Simulation summary

Task: estimate the HSE06 on r2SCAN+rVV10 geometries result for hexagonal Al0.75Sc0.25N (layered, basal planes fixed flat) with site occupancies of 2.08% Si (cation) and 2.08% C (anion) (no applied stress, one SQS realization with cell contents Al35Sc12SiCN47) (remark: not checked against measurements).
Answer: energy relative to the wurtzite phase 124.3 meV per formula unit

Q: What does DFT-r2SCAN give for Zn-doped zinc-blende BeO (8.33% of cations replaced) (no applied stress, one SQS realization with cell contents Be44Zn4O48) (remark: not checked against measurements)?
A: The energy relative to the wurtzite phase is 10.3 meV per formula unit.

Q: What does DFT-PBEsol give for layered hexagonal (held flat) ZnS with Cd on 25% of the cation sites (stress-free, one quasi-random Zn36Cd12S48 cell) (remark: not checked against measurements)?
A: The energy relative to the wurtzite phase is 300.3 meV per formula unit.